Simulation summary

1. near-interface Ga dangling bond with three N back-bonds at SiO₂ on both polar faces of Al₀.₂₅Ga₀.₇₅N, 0.6 Å into the Al0.25Ga0.75N from interface 1, the metal face, (0001), of Al0.25Ga0.75N against SiO2, total charge 0, reaction: among the atoms of Ga• + HCl, a step that breaks Ga-Cl, Ga-H, Ga-O and Cl-H and forms Al-Cl and O-H: HISS (remark: one path at one site in one model; a more direct path may be much lower; not checked against measurements) ΔETS vs. DB⁰ + HCl(g) -0.22 eV
2. In DB (neighbors: 2 P, 1 O) near the Al₂O₃/InP(001) interface (In-terminated InP), 0.5 Å into the InP from interface 1, the upper cation-terminated (001) face of InP against Al2O3, total charge 0, reaction: In• + HCl → In-Cl + H: DFT-HSE06 (remark: one path at one site in one model; the released atom ends up bonded, not free; a higher saddle may be missing; not checked against measurements) ΔETS vs. DB⁰ + HCl(g) 0.71 eV